Calculated properties

When Y15PbN16 in Im-3m is calculated with HSE06 hybrid DFT, the calculated maximum gap around the Fermi energy is 0.275 eV and the calculated energy gap between occupied and unoccupied states is 0.000 eV. We ran CAM-B3LYP on a neutral hydrogen-site vacancy (next to 6 H and 3 Lu) in trigonal lutetium trihydride in P-3c1 (supercell of 24 atoms) (remark: doubtful: the moment doesn't fit the electron count, so bands are partly filled on this k-mesh) and found that its calculated maximum gap around the Fermi energy is 0.236 eV, its calculated energy gap between occupied and unoccupied states is 0.000 eV, its total spin moment per cell is 0.750 Bohr magnetons and its largest single-site spin moment (m<sub>max</sub>) is 0.116 Bohr magnetons.